zero-bias junction of w-Ga0.67Sc0.33N(0001) with Ni-terminated NiAl(001) on both sides, NiAl of CsCl structure type constrained to the film's in-plane cell, ordered alloy 8 cationic layers thick with minority cations along zigzag chains, one domain, sharp interfaces by PBEsol on r2SCAN+rVV10 geometries (remark: the same calculation in HSE06 missed its lab check) => n-type Schottky barrier with polarisation pointing away from the interface 1.72 eV, n-type Schottky barrier with polarisation pointing towards the interface 1.33 eV, p-type Schottky barrier with polarisation pointing away from the interface 1.32 eV, p-type SBH (polarization into the interface) 1.70 eV